{"compound": "BiIn₃Rb₃Sb₂", "space_group": "P4/nmm", "method": "r²SCAN+rVV10", "mass density [g/cm³]": 5.10, "energy relative to the most stable decomposition products [meV/atom]": 64, "cohesive energy of the solid [eV atom⁻¹]": 2.48, "total density of states (TDOS) at EF [per eV per atom]": 0.28}